DFT results

Crystal	Symmetry	System	Method	Remark	Net p spin on the atom (in its PAW sphere) [electrons]
rutile germanium(IV) oxide	#136	Y on the Ge site (YGe), charge +1, spin 1, about C2v symmetry, nucleus: O with 3 Ge at 1.87 to 1.92 Å, 2.55 Å from the atom with the most spin, mean of 4 alike	DFT-HSE06	-	0.027
hexagonal gallium mononitride	-	vacancy–Mn complex (VN–MnGa), charge -1, spin 2, about C1 symmetry, nucleus: N with 4 Ga at 1.92 to 1.97 Å, 3.59 Å from the atom with the most spin, mean of 2 alike	DFT-HSE06	may be spin-contaminated	-0.024
α-aluminum(III) oxide	-	Mg–C complex (MgAl–CAl), charge -1, spin 1/2, about C1 symmetry, nucleus: O with 1 C at 1.41 Å and 3 Al at 1.95 to 2.13 Å, 1.41 Å from the atom with the most spin	DFT-HSE06	-	0.028
hafnium zirconate (HfZrO4)	#7	vacancy–Ta complex (VO–TaHf), polar orthorhombic phase, Hf and Zr in alternate (001) planes, charge -2, spin 1/2, on the O site with 1 Hf and 2 Zr at a mean 2.11 Å, about C1 symmetry, nucleus: O with 2 Hf at 2.13 to 2.24 Å and 2 Zr at 2.16 to 2.24 Å, 5.15 Å from the atom with the most spin	DFT-HSE06	-	0.005